Computed values

Calculations on the oxygen vacancy near the interface of a HfO2/SiO2 bilayer on (001)-oriented Si0.75Ge0.25 strained to the lattice parameter of Si (0.3 Å into the Si0.75Ge0.25 from interface 1, the upper (001) face of Si0.75Ge0.25 against SiO2, total charge 0, reaction: Si-Si + H2S → Si-SH + H-Si) with r²SCAN+rVV10 (remark: one path at one site in one model; an end point may not be fully relaxed; more than one step, with one saddle converged; not checked against measurements) yield an energy of the transition state relative to the neutral site alone and H2S in the gas of 0.36 eV.